Calculated properties

compound; space group; case; theory; result
Nb; Im3̄m; -; r2SCAN; "DOS within ~0.2 eV of EF 1.470 states/eV per atom; mean Fermi speed 5.741 10⁵ m/s"
C15 NbCo2; Fd-3m; -; PBEsol; "DOS within ~0.2 eV of EF 1.562 states/eV per atom; maximum site-projected spin moment 0.000 μ_B"
tetragonal H₂Ti; -; (110)-plane biaxial strain: -1%; WC; "DOS within ~0.2 eV of EF 0.336 states/eV per atom; mean Fermi speed 2.625 10⁵ m/s"
Ag₃Cu₃Sn₂ intermetallic; R3m; -; PBEsol; DOS within ~0.2 eV of EF 0.228 states/eV per atom